When Nb_Zn-doped MgZnO₂ (Pmc21) at 6.25% site fraction, 1.3×10²¹ Nb/cm³ (ordered alloy, periodic dopants in charge state q = 0, undoped lattice parameters from r2SCAN, w/o SOC) is calculated with HSE06 on r2SCAN geometries (remark: not checked against measurements), the mean energy of the minority-spin Nb d level in the conduction band (above the valence band edge) is 6.88 eV, the bottom of the minority-spin Nb d level in the conduction band (above the valence band edge) is 6.56 eV, the top of the minority-spin Nb d level in the conduction band (above the valence band edge) is 7.19 eV, the filling of the minority-spin Nb d level in the conduction band is 0.0 % and the share on Nb of the minority-spin Nb d level in the conduction band is 60 %.